First-principles data

[r2SCAN] H at the Σ7 (321)[-111] symmetric tilt grain boundary in bcc Mo, interstitial, 1.08 solute atoms per nm²: nearest-neighbour H–Mo spacing (minimum) = 1.93 Å, net Bader charge of the H solute atom = -0.50 e, expansion normal to the boundary relative to the clean boundary = 0.02 Å
[r2SCAN] molybdenum hemicarbide (Pbcn), interstitial H (H_i) diffusion, highest saddle point on the [001] migration path, H adjacent to 3 Mo and 1 C: nearest H–Mo separation = 1.74 Å, nearest H–C separation = 2.24 Å, separation of the hydrogen atom from the closest ideal H-neighboring molybdenum lattice site = 1.57 Å, site-to-site distance d for the H jump = 1.78 Å